Calculated properties

DFT (r2SCAN) run on Cd3BeS4 (Pmn21, #31) finished: net magnetization = 0.00 μB/atom
DFT-PBEsol run on delta′-niobium(III) nitride (P63/mmc, #194) finished: net magnetization = 0.00 μB/atom
r²SCAN+rVV10 run on Pd3GeP16F48 (R3m, #160) (remark: the magnetic order is undecided) finished: net magnetization = 0.03 μB/atom
DFT (r2SCAN) run on Sc7Sb2Te2 (Imm2, #44) finished: net magnetization = 0.00 μB/atom
r²SCAN+rVV10 run on Sr2Ca2NF5 (Immm, #71) finished: net magnetization = 0.00 μB/atom
r²SCANh run on SrPb7Zr4Ti4O24 (Fmm2, #42) finished: net magnetization = 0.00 μB/atom
r²SCAN+rVV10 run on AgZn2InPo4 (I-42m, #121) finished: net magnetization = 0.00 μB/atom
r²SCAN+rVV10 run on Mg2Ga2SeS4 (P3m1, #156) finished: net magnetization = 0.00 μB/atom
r²SCAN+rVV10 run on D019 trititanium aluminide finished: net magnetization = 0.00 μB/atom
hybrid DFT (HSE06) run on cobaltous chromate (Cmcm, #63) finished: net magnetization = 0.00 μB/atom
DFT (r2SCAN) run on La2Pd3Cd (Pnma, #62) finished: net magnetization = 0.00 μB/atom
DFT (r2SCAN) run on Sc4SbTe4 (C2/m, #12) finished: net magnetization = 0.00 μB/atom